## Ca3CuAg2 (space group No. 123)
DFT (PBEsol) results
remark: without LO-TO splitting
highest phonon wavenumber at q = 0 (without LO–TO splitting): 184 cm⁻¹

## MgBr2 (space group No. 166)
DFT (LDA) results
mean atomic volume: 25.2 A^3/atom

## Nb2TiSiC4 (space group No. 156)
DFT (PBEsol) results
mean atomic volume: 12.7 A^3/atom

## NaLiS (space group No. 216)
hybrid DFT (HSE06) results
crystal density: 1.756 g/cm3
mean nearest-neighbour (NN) spacing: 2.670 Å
length of lattice vector a: 6.167 Å
mean distance between the lithium site and the 4 closest atoms: 2.670 Å

## Ca2PtPd (space group No. 123)
DFT (LDA) results
density of states within about 0.2 eV of the Fermi energy: 0.281 states/eV per atom
average band velocity magnitude at E_F: 6.428 10⁵ m/s

## Ca2RhPt3 (space group No. 166)
hybrid DFT (HSE06) results
mean atomic volume: 18.3 A^3/atom

## MgLa2YN (space group No. 123)
hybrid DFT (HSE06) results
minimum optical phonon frequency ω_min at the Γ point (imaginary modes negative): -91.73 cm⁻¹

## MgCdHg3S5 (space group No. 160), -4.5% biaxial strain in the (10-10) plane
DFT (PBEsol) results
remark: without LO-TO splitting
highest phonon wavenumber at q = 0 (without LO–TO splitting): 367 cm⁻¹

## In2Al5As7 (space group No. 119)
DFT (r2SCAN) results
E_f: -0.55 eV per atom

## Rh2Zr3Cd (space group No. 69)
DFT (PBEsol) results
elastic-constant Debye temperature T_D: 264.7 K

## TaWMoSi6 (space group No. 42)
PET-MAD-S 1.6 (machine-learned potential) results
compression modulus: 179 GPa

## Hf5Ni3 (space group P4/mmm)
RPA@r2SCAN results
remark: doubtful: it includes the strain energy of another functional's geometry
E_f: -0.30 eV per atom